Calculated properties

1. CoAgAs4 (space group R-3m), Ge-for-As substitution (Ge_As) (10-fold site), 6.25% Ge-doped: PBEsol electronic density of states near the Fermi level (within about 0.4 eV) 0.447 states/eV per atom
2. KLi (space group Pm-3m): WC (remark: doubtful: it includes the strain energy of another functional's geometry) mixing enthalpy (reference states: K and Li, both in space group Im-3m) 161.4 meV per atom